Computed values

(100) surface of Si0.5Ge0.5 in the 2×1 reconstruction with one Cl at each end of every dimer, etch step (*Si)SiCl3 + *Ge-Cl → *Si-*Ge + SiCl4(g), where the two that stay were already bonded before the step (SiCl4 leaving, with a neighbour's Cl; once the site has reacted with 2 Cl2), at the Si that starts bonded to Cl at 2.05, Cl at 2.05, Cl at 2.06 and Si at 2.46 Å, whose 2.46 Å bond breaks, 1.22 nm² cell by HSE06-D3(BJ)//r2SCAN+rVV10 (remark: includes the strain of a crowded layer; its k-points omit Γ, so the gap may be too wide; may include the relief of strain in an etched pit; one random arrangement of the alloy) → calculated post-step slab gap (thin slab, incl. surface states, free of gaseous products) 1.69 eV, position of the slab's highest occupied electronic level after the step and loss of any gaseous product (vacuum level set to zero) -6.56 eV, position of the slab's lowest empty electronic level after the step and loss of any gaseous product (vacuum level set to zero) -4.87 eV
(101) surface of α-cristobalite SiO2 with 4.9 Q³ silanols per nm², reaction O-B(NMe2)2* + H2O → O-B(NMe2)(OH)* + HNMe2 (co-reactant's ligand exchange; following O-H* + B(NMe2)3 → O-B(NMe2)2* + HNMe2; the grafted B is bonded to one O of the surface), 1.63 nm² cell by r2SCAN+rVV10 → calculated energy gap of the unreacted thin slab including surface states 4.63 eV, calculated electronic gap of the thin slab model with its surface states in the TS structure 5.06 eV, calculated E_LUMO − E_HOMO of the thin slab after the step (surface states counted, any volatile product removed) 4.99 eV
Si(100)-(2×1), with one I on each dimer atom, etch step (*Si)2(*SiI)SiI + HF(g) → (*Si)2SiIF + *SiHI (HF breaking the Si-Si dimer bond), 1.18 nm² cell by HSE06-D3(BJ)//r2SCAN+rVV10 (remark: includes the strain of a crowded layer; its k-points omit Γ, so the gap may be too wide) → calculated E_gap (thin slab, incl. surface states, before reaction) 1.84 eV, vacuum-aligned HOMO level of the starting slab -5.86 eV, slab conduction band minimum (CBM) including surface states, relative to vacuum, before reaction -4.01 eV, calculated thin-slab bandgap (transition state, surface states included) 1.88 eV, calculated post-reaction thin-slab bandgap (products adsorbed, surface states included) 1.88 eV
β-Si3N4(0001) (NH2: 6.0/nm², NH: 6.0/nm²), reaction N-H* + Sn(tBu)(NMe2)3 → N-Sn(tBu)(NMe2)2* + HNMe2 (first ligand exchange), 1.50 nm² cell by r2SCAN+rVV10 → calculated energy gap of the unreacted thin slab including surface states 3.70 eV, calculated electronic gap of the thin slab model with its surface states in the TS structure 3.16 eV, calculated E_LUMO − E_HOMO of the thin slab after the step (surface states counted, any volatile product removed) 3.60 eV
Ge(111) with a monolayer of H (one on each outermost Ge atom), etch step (*Ge)SiH2F + HF(g) + H2O(g) → *GeH + H2O(g) + SiH2F2(g) (HF breaking the last Si-Ge back bond, with H2O as the proton's relay), 1.25 nm² cell by HSE06-D3(BJ)//r2SCAN+rVV10 (remark: its k-points omit Γ, so the gap may be too wide) → calculated E_gap (thin slab, incl. surface states, before reaction) 1.82 eV, vacuum-aligned HOMO level of the starting slab -4.96 eV, slab conduction band minimum (CBM) including surface states, relative to vacuum, before reaction -3.14 eV, calculated post-step slab gap (thin slab, incl. surface states, free of gaseous products) 1.82 eV, position of the slab's highest occupied electronic level after the step and loss of any gaseous product (vacuum level set to zero) -4.88 eV, position of the slab's lowest empty electronic level after the step and loss of any gaseous product (vacuum level set to zero) -3.06 eV